DFT results

According to DFT (r2SCAN), Hf$_5$TiMo$_2$N$_8$ (P2/m) (remark: doubtful: the cell and its end members may not have kept one structure) has an excess enthalpy over a mechanical mixture of R$\bar{3}$m Ti$_3$MoN$_4$ and R$\bar{3}$m Hf$_3$MoN$_4$ of -2.033 meV atom⁻¹.

At the SOGGA level, Hf$_3$Ti$_3$Mo$_2$N$_8$ (P2/m) (remark: doubtful: the cell and its end members may not have kept one structure) shows an excess enthalpy over a mechanical mixture of R$\bar{3}$m Ti$_3$MoN$_4$ and R$\bar{3}$m Hf$_3$MoN$_4$ of 21.47 meV atom⁻¹.